First-principles data

Pd2Ni (I4/mmm), (100) surface, 4.1 Å film
functional: r²SCAN
DOS within ~0.2 eV of EF: 0.989 states/eV per atom
near-EF spin polarization: -66.85 %
largest local magnetic moment (spin contribution): 1.235 μ_B

Ti2MoAl (P4/mmm), (110) slab, 13.7 Å thin film
functional: r²SCAN
DOS within ~0.2 eV of EF: 0.893 states/eV per atom

ZrAuZn2 (F-43m), (110) slab, 4.5 Å thin film
functional: HSE
DOS within ~0.2 eV of EF: 0.551 states/eV per atom

Ir3Al4 (R-3m), (0001) slab, 13.5 Å thin film
functional: DFT-LDA
DOS within ~0.2 eV of EF: 0.440 states/eV per atom

MoNi2 (P6/mmm), (10-11) slab, 10.2 Å thin film
functional: BLYP
DOS within ~0.2 eV of EF: 1.017 states/eV per atom

Ba3Al2Sn2, film, in (100) orientation,, approximately 11 Å thick, with Cd on the outermost Al sites
functional: GGA-PBEsol
DOS within ~0.2 eV of EF: 0.880 states/eV per atom

Ru2RhAl3 (P-3m1)
functional: r²SCAN
DOS within ~0.2 eV of EF: 0.485 states/eV per atom

HfNbWC3 (P3m1), (11-20) slab, 9.5 Å thin film
functional: GGA-PBEsol
DOS within ~0.2 eV of EF: 0.388 states/eV per atom

MnAu2Ga (Fm-3m), (110) slab, 4.5 Å thin film
functional: GGA-PBEsol
DOS within ~0.2 eV of EF: 0.465 states/eV per atom
largest local magnetic moment (spin contribution): 4.196 μ_B

ordered Ga0.7Al0.3 (C2/m), (110) slab, 7.7 Å thin film
functional: r²SCAN
DOS within ~0.2 eV of EF: 0.332 states/eV per atom

RuCo4Ni (Amm2)
functional: GGA-PBEsol
DOS within ~0.2 eV of EF: 1.144 states/eV per atom
near-EF spin polarization: -15.83 %
largest local magnetic moment (spin contribution): 1.736 μ_B

Mg3Pd3Ga2 (Cmcm), (001) surface, 13.1 Å film
functional: HSE
DOS within ~0.2 eV of EF: 0.284 states/eV per atom